- TiNbC2 [P4/mmm], neutral C vacancy (next to 4 Nb and 2 Ti), 32-atom cell: PBEsol mean outward shift of the defect site's first shell of neighbours 0.098 Å, largest shift of a host atom 0.100 Å